Simulation summary

HfF4(100) slab with one more HfF4 unit, reaction Hf* + 4 F* + Zn(C2H5)2(g) → HfF3(C2H5)(g) + ZnF(C2H5)(g) at the added Hf atom (originally bonded to 6 F), 1.52 nm² cell
functional: rev-vdW-DF2//r²SCAN+rVV10
remark: r2SCAN+rVV10 missed its lab check on which materials etch
overall reaction energy per atom removed: 2.39 eV

amorphous In-Ga-Zn oxide (In:Ga:Zn = 1:1:2), O atom (bonded to 1 In and 2 Zn; 3.06 Å from the defect) at an O vacancy holding two H (charge +2; as one H on metal and a hydroxyl; the missing O was bonded to 1 In and 3 Zn; nearest metals Zn at 2.0 Å, Zn at 2.0 Å, In at 2.1 Å, Zn at 2.4 Å and Zn at 3.6 Å)
functional: HSE06 on r²SCAN geometries
remark: such values missed their lab check; a learned potential made the glass
quadrupole coupling C_Q of ¹⁷O: 5.11 MHz

isolated neutral V–I atom pair, lowest electronic state found, the interaction energy over the bare nuclei's repulsion
functional: scalar-relativistic r²SCAN
remark: not checked against measurements
screening function (0.3 Å apart): 0.133
screening function (0.35 Å apart): 0.105
screening function (0.4 Å apart): 0.0846
screening function (0.45 Å apart): 0.0692
screening function (0.5 Å apart): 0.0566
screening function (0.6 Å apart): 0.0371

an adlayer of atomic Cl on Ni/Si-terminated NiSi(111), 1.16 nm² cell
functional: optB88-vdW//rev-vdW-DF2
remark: not checked against measurements; the surface itself rearranges
mean formation energy per adsorbate (11.2 per nm², against Cl2(g)): -1.58 eV

V_OH defect (one H inside an O vacancy) in a-In-Ga-Zn-O with In:Ga:Zn = 3:2:1, charge +1, with H bonded to In at 1.93 Å, In at 1.97 Å, and 2.66 Å from the nearest O
functional: r2SCAN meta-GGA
remark: a learned potential made the glass; this method's wavenumbers just missed their lab check
highest harmonic wavenumber of H: 1204 cm-1
Bader charge of H: -0.46 e

gas-phase dissociation Sc(SiMe3)Cl2⁺ (rearranged) → ScCl2⁺ + SiMe3
functional: ωB97M-V//ωB97X-D3(BJ)
remark: not checked against measurements
dissociation energy at 0 K: 2.16 eV

reaction RhCp(CO)2* → RhCp(CO)* + CO* on Rh(111) precovered with 12.7 H per nm², 1.57 nm² cell
functional: optB88-vdW//rev-vdW-DF2
remark: the same calculation in rev-vdW-DF2 missed its lab check on clean surfaces' barriers
activation barrier from the adsorbed reactant: 0.14 eV
energy of the transition state relative to the gas-phase reactant: -2.45 eV
energy of the transition state less that on the clean surface, both relative to the gas: 0.68 eV

a-In–Ga–Zn–O with cation ratio In:Ga:Zn = 1:3:6, metal with a share of the trapped electrons at interstitial H (charge -1; with two electrons trapped on metals)
functional: LAK ΔSCF on r²SCAN geometries
remark: not checked against measurements; a learned potential made the glass; without the cell's charged background, about 0.2 eV higher per unit of positive charge; some sites include a lasting rearrangement of the glass; most sites are probably less stable than at charge +1
core-level Ga 2p binding-energy shift (relative to its element's mean in the defect-free film, mean over 5 sites where that is Ga): -0.41 eV
core-level Ga 2p binding-energy shift (relative to its element's mean in the defect-free film, lowest of 5 sites where that is Ga): -0.52 eV
core-level Ga 2p binding-energy shift (relative to its element's mean in the defect-free film, highest of 5 sites where that is Ga): -0.31 eV

isolated neutral Mg–Si atom pair, lowest electronic state found, head-on collision, by centre-of-mass energy
functional: scalar-relativistic Hartree-Fock
remark: not checked against measurements
distance of closest approach (at 1 eV): 1.994 Å
distance of closest approach (at 3 eV): 1.814 Å
distance of closest approach (at 10 eV): 1.510 Å
distance of closest approach (at 30 eV): 1.136 Å
distance of closest approach (at 100 eV): 0.812 Å
distance of closest approach (at 300 eV): 0.594 Å

a Ga dangling bond (backed by three N) near the interface of Si3N4 on GaN(1-100), 0.7 Å into the GaN from interface 1, total charge 0, reaction: Ga• + H2 → Ga-H + H
functional: r2SCAN meta-GGA
remark: one path at one site in one model; the end was held apart, and is no minimum; not checked against measurements
reaction energy (final less initial state): 1.09 eV

freestanding Hf0.5Zr0.5O2 membrane with (010) faces and 6 cation layers, derived from the monoclinic P21/c polymorph, Hf and Zr in alternate planes, with 1 HCl taken up on each face per 27 Å² cell
functional: one-shot HSE06 on r²SCAN+rVV10 orbitals and geometries
remark: not checked against measurements; sensitive to the arrangement of H
change in ionisation energy from the bare film (from the bulk band edge, mean of both faces): 0.19 eV

interstitial H near the Si(001)/Si4O5N2 interface, 2.4 Å into the Si from interface 1, bonded to 2 Si at charge +1, bonded to 1 Si at charge -1, Fermi level at the VBM of Si, against H2 molecules
functional: HSE06 hybrid DFT
remark: one site in one model; its depth differs with its charge; not checked against measurements
formation energy (charge +1): 0.63 eV
formation energy (charge -1): 2.35 eV

surface reaction SiH3OH_ads → SiH3_ads + OH_ads over Mo(110)
functional: r²SCAN+rVV10//rev-vdW-DF2
remark: not checked against measurements
reaction energy (each species adsorbed separately): -0.31 eV

otherwise clean Si(001)-2×1, with one C atom as the first atom's partner in its dimer, reaction H* + H* → H2(g) (recombinative desorption) at neighbouring atoms of two dimers in one row (Si-H and Si-H), 2.36 nm² cell
functional: HSE06-D3(BJ)//r²SCAN+rVV10
remark: r2SCAN+rVV10 missed its lab check on barriers
activation barrier: 2.14 eV
reverse barrier (from the adsorbed products): 0.48 eV

clean Ge(100)-p(2×2) with buckled dimers, O atom (bonded to H and C) of intact adsorbed HCOOH, coverage 0.78 per nm²
functional: r²SCAN ΔSCF on r²SCAN+rVV10 geometries
remark: not checked against measurements
initial-state part of the O 1s shift (relative to O bonded to H and C in gaseous HCOOH): 1.14 eV

Hf0.5Zr0.5O2:Er (12.5 cat%) in the monoclinic P21/c phase with compensating V_O on 3.12% of sites, stress-free, one quasi-random Hf14Zr14Er4O62 cell
functional: HSE06 hybrid DFT
remark: not checked against measurements
shortest edge of the pseudocubic cell: 5.180 Å
middle edge of the pseudocubic cell: 5.209 Å
longest edge of the pseudocubic cell: 5.333 Å